rev-vdW-DF2//r2SCAN+rVV10 predicts that MoO2Cl2/Si(111):CH3, with each top-layer Si bonded to a single CH3 (coverage 0.87 per nm², intact) (remark: not checked against measurements; the gap nearly closes, so it's sensitive to the cell and method) has an adsorption energy, defined as E(adsorbate/surface) − E(surface) − E(free adsorbate) of -0.32 eV.
ωB97M-V//r2SCAN+rVV10 predicts that Hf(OMe)4 adsorbed on β-Si3N4(0001) with 6.0 NH2 and 6.0 NH per nm² (coverage 0.67 per nm², intact) (remark: not checked against measurements; counts from the monomer, though the vapour can be largely dimers) has an adsorption energy, defined as E(adsorbate/surface) − E(surface) − E(free adsorbate) of -1.24 eV.
rev-vdW-DF2 predicts that H2S(ads) on clean Au(111) (coverage 0.86 per nm², intact) (remark: the same calculation in r2SCAN+rVV10 missed its lab check; the real surface's reconstruction is left out) has an adsorption energy, defined as E(adsorbate/surface) − E(surface) − E(free adsorbate) of -0.45 eV.
vdW-DF2 predicts that MoF6(ads) on clean Pt(111) (coverage 0.94 per nm², intact) (remark: the same calculation in r2SCAN+rVV10 missed its lab check) has an adsorption energy, defined as E(adsorbate/surface) − E(surface) − E(free adsorbate) of -0.56 eV.
ωB97M-V//r2SCAN+rVV10 gives HfF4 adsorbed on hydroxylated anatase TiO2(001), with 4.7 terminal OH per nm² (coverage 0.78 per nm², intact) (remark: not checked against measurements; the real surface's reconstruction is left out) an adsorption energy, defined as E(adsorbate/surface) − E(surface) − E(free adsorbate) of -2.58 eV.
r2SCAN+rVV10 gives O3 adsorbed on fluorinated monoclinic HfO2(001), with 7.6 bridging F per nm² (coverage 0.95 per nm², intact) (remark: not checked against measurements; one of several forms of this termination; the surface is metastable, as it has a lower form) an adsorption energy, defined as E(adsorbate/surface) − E(surface) − E(free adsorbate) of -0.79 eV.
rev-vdW-DF2 predicts that SiF3CH3(ads) on Ru(0001) (remark: this method missed its lab check) has an energy of adsorption (negative = exothermic) of -0.29 eV and a formation energy relative to CH4(g), SiH4(g), HF(g) and H2(g) of -4.16 eV.
r2SCAN+rVV10//rev-vdW-DF2 gives HF(ads) on F-precovered Mo(321) with an F areal density of 7.2 × 10^14 cm⁻² (1.11 nm² cell) (remark: the same calculation in rev-vdW-DF2 missed its lab check on clean surfaces; an adsorbed state may be short-lived) an energy of adsorption (negative = exothermic) of -0.51 eV and an adsorption energy penalty vs. the clean surface (positive = weaker binding) of 0.15 eV.
rev-vdW-DF2 gives TaF5 adsorbed on the clean NiAl(110) surface (coverage 1.08 per nm², intact) (remark: the same calculation in r2SCAN+rVV10 missed its lab check; counts from the monomer, though the vapour can be largely dimers) an adsorption energy, defined as E(adsorbate/surface) − E(surface) − E(free adsorbate) of -1.39 eV.
HSE06-D3//r2SCAN+rVV10 gives CHF3 on partially silylated alpha-cristobalite SiO2(101) with 2.4 OSiMe3 and 2.4 OH per nm² (coverage 0.61 per nm², intact) (remark: not checked against measurements; one of several forms of this termination) an adsorption energy, defined as E(adsorbate/surface) − E(surface) − E(free adsorbate) of -0.26 eV.
rev-vdW-DF2//r2SCAN+rVV10 predicts that HF on a hydroxylated hexagonal La2O3(0001) slab with 10.0 surface OH per nm² (coverage 0.83 per nm², intact) (remark: not checked against measurements; one of several forms of this termination; the surface is metastable, as it has a lower form; at best metastable, as a reacted form is lower in r2SCAN+rVV10) has an adsorption energy, defined as E(adsorbate/surface) − E(surface) − E(free adsorbate) of -1.01 eV.
RPBE//rev-vdW-DF2 predicts that RhF5(ads) on Rh(111) (remark: the same calculation in rev-vdW-DF2 missed its lab check) has an energy of adsorption (negative = exothermic) of -3.22 eV and a formation energy with Rh(s), HF(g) and H2(g) as reference states of 3.17 eV.